Computed values

Compound, Case, Method, Remark, Result
SiH₄ adsorbed on the (10-10) face of β-Si₃N₄ carrying 4.5 × 10¹⁴ cm⁻² NH₂ and 4.5 × 10¹⁴ cm⁻² NH, "molecular adsorption, coverage 0.76 nm⁻²", RPA+rSE@PBEsol//r²SCAN+rVV10, not checked against measurements, "adsorption energy, defined as E(adsorbate/surface) − E(surface) − E(free adsorbate) -0.28 eV"
"adsorbed SiCl₄ on NiSi(111) (mixed Ni/Si termination, 2.6 Si/nm² preadsorbed)", periodic surface cell of 1.16 square nanometres, optB88-vdW//rev-vdW-DF2, the same calculation in rev-vdW-DF2 missed its lab check on clean surfaces, energy of adsorption (negative = exothermic) -0.54 eV; change in adsorption energy relative to the clean surface (positive = weaker binding) -0.02 eV
Mo((CH3)3CN)2(N(CH3)2)2 adsorbed on Mo(321) precovered with 5.4 Al per nm², periodic surface cell of 1.67 square nanometres, r²SCAN+rVV10//rev-vdW-DF2, the same calculation in rev-vdW-DF2 missed its lab check on clean surfaces, energy of adsorption (negative = exothermic) -3.42 eV
CH4 adsorbed on bare α-Al2O3(0001), "coverage 0.73 per nm², intact", r²SCAN+rVV10, -, "adsorption energy, defined as E(adsorbate/surface) − E(surface) − E(free adsorbate) -0.38 eV"
HCOOH on F/Ir(111) at an F precoverage of 11.6 atoms/nm², periodic surface cell of 1.03 square nanometres, rev-vdW-DF2, this method missed its lab check on clean surfaces, energy of adsorption (negative = exothermic) -1.71 eV; change in adsorption energy relative to the clean surface (positive = weaker binding) -0.96 eV
Al(CH₃)Cl₂ on the mixed aluminum/scandium-terminated Al₃Sc (111) surface, -, optB88-vdW//rev-vdW-DF2, the same calculation in rev-vdW-DF2 missed its lab check, "energy of adsorption (negative = exothermic) -1.73 eV; reaction energy to form it from solid aluminum and gaseous CH₄, HCl and H₂ -3.51 eV"
AlH2F adsorbed on Al-terminated RuAl(100), -, optB88-vdW//rev-vdW-DF2, the same calculation in rev-vdW-DF2 missed its lab check, "energy of adsorption (negative = exothermic) -2.38 eV; formation energy relative to Al(s), HF(g) and H₂(g) -3.05 eV"
InMe3 adsorbed on amorphous SiO2 with 4.1 OH per nm², "molecular adsorption, coverage 0.69 nm⁻²", rev-vdW-DF2//r²SCAN+rVV10, "the same calculation in r2SCAN+rVV10 missed its lab check; one small patch, and a learned potential made the glass; the surface is metastable, as it has a lower form", "adsorption energy, defined as E(adsorbate/surface) − E(surface) − E(free adsorbate) -0.62 eV"
atomic O adsorbed on bare bixbyite In2O3(111), coverage 0.56 per nm², r²SCAN+rVV10, not checked against measurements; a bond of the surface opens, "adsorption energy, defined as E(adsorbate/surface) − E(surface) − E(free adsorbate) -2.21 eV; adsorption energy with respect to 1/2 O₂(g) 0.62 eV"
CoCp2 adsorbed on Co(0001), -, rev-vdW-DF2, this method missed its lab check, "energy of adsorption (negative = exothermic) -1.41 eV; formation energy relative to Co(s), CH₄(g) and H₂(g) 10.98 eV"
HI adsorbed on the (10-12) facet of TaSi₂ with Si as the terminating layer, -, optB88-vdW//rev-vdW-DF2, the same calculation in rev-vdW-DF2 missed its lab check, energy of adsorption (negative = exothermic) -0.38 eV
TiBr4 adsorbed on Si-terminated C54-TiSi2(111) precovered with 10.3 Cl per nm², 1.36 nm² cell, r²SCAN+rVV10//rev-vdW-DF2, the same calculation in rev-vdW-DF2 missed its lab check on clean surfaces; the surface itself rearranges; the layer rearranges into a lower form than its reference; it may split as it lands; the layer has a lower arrangement that the search missed; may include a further rebuilding of the surface, energy of adsorption (negative = exothermic) -0.43 eV
C₂H₂ adsorbate on non-crystalline HfO₂ with an areal density of 6.7 OH groups per nm², "molecular adsorption, coverage 0.84 nm⁻²", r²SCAN+rVV10, "not checked against measurements; one small patch, and a learned potential made the glass", "adsorption energy, defined as E(adsorbate/surface) − E(surface) − E(free adsorbate) -0.58 eV"
"octafluorocyclobutane adsorbed on bare Si0.5Ge0.5(100), with buckled dimers (p(2×2))", "molecular adsorption, coverage 0.82 nm⁻²", RPBE-D3//r²SCAN+rVV10, the same calculation in r2SCAN+rVV10 missed its lab check; one random arrangement of the alloy, "adsorption energy, defined as E(adsorbate/surface) − E(surface) − E(free adsorbate) -0.22 eV"
"ZnEt2 adsorbed on bare Ge(100), with buckled dimers (p(2×2))", "molecular adsorption, coverage 0.78 nm⁻²", RPA@PBEsol//r²SCAN+rVV10, "not checked against measurements; at best metastable, as a reacted form is lower in r2SCAN+rVV10", "adsorption energy, defined as E(adsorbate/surface) − E(surface) − E(free adsorbate) -0.67 eV"
Si(nPr)(OMe)3 adsorbed on bare W(110), "molecular adsorption, coverage 0.67 nm⁻²", r²SCAN+rVV10, "this method missed its lab check; partly dissociated, with a bond stretched by over 18%; at best metastable, as a reacted form is lower in r2SCAN+rVV10", "adsorption energy, defined as E(adsorbate/surface) − E(surface) − E(free adsorbate) -2.39 eV"